{"formula": "SrMoS4", "sg": "I41/a", "xc": "r²SCAN", "hole effective mass mh* harmonically averaged over directions [m_e]": 1.327}
{"formula": "AlAs", "case": "at 2 GPa", "xc": "WC", "hole effective mass mh* harmonically averaged over directions [m_e]": 0.240}
{"formula": "Al2PAs", "sg": "P3m1", "case": "-2.4% biaxial strain in the (11-20) plane", "xc": "GGA-PBE", "hole effective mass mh* harmonically averaged over directions [m_e]": 0.342, "strain-induced change in total energy [meV atom⁻¹]": 12.34, "average of the two in-plane principal stresses (tension taken as positive) [GPa]": -3.677}
{"formula": "defect chalcopyrite CdGa2Se4", "case": "lattice fixed to that of CdAl2Se4", "xc": "GGA-PBEsol", "hole effective mass mh* harmonically averaged over directions [m_e]": 0.274}
{"formula": "wurtzite Si0.5Ge0.5", "case": "(0001) plane strained biaxially by -0.8%", "xc": "GFN1-xTB (tight binding)", "hole effective mass mh* harmonically averaged over directions [m_e]": 0.273, "strain-induced change in total energy [meV atom⁻¹]": 1.565, "average of the two in-plane principal stresses (tension taken as positive) [GPa]": -1.368}
{"formula": "ZnO", "sg": "F-43m, no. 216", "case": "at 9 GPa", "xc": "r²SCAN", "hole effective mass mh* harmonically averaged over directions [m_e]": 0.525, "measured": "ZnO (P63mc) at ambient pressure: hole mass = 0.59 m_e (overall value)"}
{"formula": "ordered ZnS0.5Te0.5", "sg": "P-4m2, no. 115", "xc": "optB86b-vdW", "hole effective mass mh* harmonically averaged over directions [m_e]": 0.235}
{"formula": "B2AsSb", "sg": "R3m, no. 160", "case": "-1.5% strain applied along the [0001] axis", "xc": "PBE+D3", "hole effective mass mh* harmonically averaged over directions [m_e]": 0.224}
{"formula": "AlB2N3", "sg": "I-4m2, no. 119", "case": "(100) plane strained biaxially by +1%", "xc": "GGA-PBEsol", "remark": "doubtful", "hole effective mass mh* harmonically averaged over directions [m_e]": 0.780}
{"formula": "wurtzite CdSe", "sg": "P63mc", "xc": "DFT-LDA", "hole effective mass mh* harmonically averaged over directions [m_e]": 0.137, "measured": "hole mass = 0.6 m_e"}
{"formula": "2H-AgCoO2", "xc": "GGA-PBEsol", "remark": "doubtful: the gap is so narrow that the bands may be inverted", "hole effective mass mh* harmonically averaged over directions [m_e]": 4.043}
{"formula": "Zn2SeTe", "sg": "P-4m2", "xc": "GGA-PBEsol", "hole effective mass mh* harmonically averaged over directions [m_e]": 0.188}
{"formula": "HfSiC2", "sg": "R3m", "xc": "GGA-PBE", "remark": "doubtful", "hole effective mass mh* harmonically averaged over directions [m_e]": 1.269}
{"formula": "hexagonal La2O2S", "sg": "P-3m1", "case": "+2.4% biaxial strain in the (0001) plane, other dimensions held", "xc": "LAK", "hole effective mass mh* harmonically averaged over directions [m_e]": 1.910, "strain-induced change in total energy [meV atom⁻¹]": 15.39, "average of the two in-plane principal stresses (tension taken as positive) [GPa]": 4.907}
{"formula": "ZnSiN2", "sg": "P3m1, no. 156", "case": "(10-10) plane strained biaxially by -1%", "xc": "GGA-PBE", "hole effective mass mh* harmonically averaged over directions [m_e]": 0.597, "strain-induced change in total energy [meV atom⁻¹]": 2.489, "average of the two in-plane principal stresses (tension taken as positive) [GPa]": -3.624}
{"formula": "ZnTe", "xc": "GGA-PBE", "hole effective mass mh* harmonically averaged over directions [m_e]": 0.193, "measured": "hole mass = 0.68 m_e"}
{"formula": "NaNCO", "sg": "R3m, no. 160", "case": "under biaxial strain of +1.5% in the (0001) plane, other dimensions fixed", "xc": "GGA-PBEsol", "hole effective mass mh* harmonically averaged over directions [m_e]": 2.531, "strain-induced change in total energy [meV atom⁻¹]": 0.527, "average of the two in-plane principal stresses (tension taken as positive) [GPa]": 0.665}
{"formula": "rock salt CaS", "sg": "Fm-3m, no. 225", "case": "ε = +2% along [001], all other strain components zero", "xc": "GGA-PBEsol", "hole effective mass mh* harmonically averaged over directions [m_e]": 0.479, "strain-induced change in total energy [meV atom⁻¹]": 3.530, "uniaxial tensile stress (negative in compression) [GPa]": 2.448}
{"formula": "NaN3", "sg": "R-3m, no. 166", "case": "+3% strain applied along the [0001] axis", "xc": "GGA-PBEsol", "hole effective mass mh* harmonically averaged over directions [m_e]": 2.274, "strain-induced change in total energy [meV atom⁻¹]": 3.191, "uniaxial tensile stress (negative in compression) [GPa]": 2.424}
{"formula": "ringwoodite (Mg2SiO4)", "case": "+2.4% strain applied along the [001] axis", "xc": "GGA-PBEsol", "remark": "doubtful", "hole effective mass mh* harmonically averaged over directions [m_e]": 4.670}
{"formula": "GaAl2P2As", "sg": "I-4m2, no. 119", "xc": "GGA-PBEsol", "hole effective mass mh* harmonically averaged over directions [m_e]": 0.257, "Hill-averaged shear modulus GH [GPa]": 45.39, "Young's modulus (Voigt–Reuss–Hill average) [GPa]": 114.7, "elastic stiffness c11 [GPa]": 150.8, "elastic stiffness c12 [GPa]": 31.90}
{"formula": "B2NP", "sg": "P3m1, no. 156", "xc": "GGA-PBE", "hole effective mass mh* harmonically averaged over directions [m_e]": 0.325}
{"formula": "zinc blende BeSe", "sg": "F-43m, no. 216", "xc": "r²SCAN", "hole effective mass mh* harmonically averaged over directions [m_e]": 0.369}
{"formula": "Mg3PbSe4", "sg": "P-43m", "xc": "GGA-PBEsol", "hole effective mass mh* harmonically averaged over directions [m_e]": 0.702, "Hill-averaged shear modulus GH [GPa]": 4.55, "Young's modulus (Voigt–Reuss–Hill average) [GPa]": 13.19, "elastic stiffness c11 [GPa]": 51.23, "elastic stiffness c12 [GPa]": 39.22}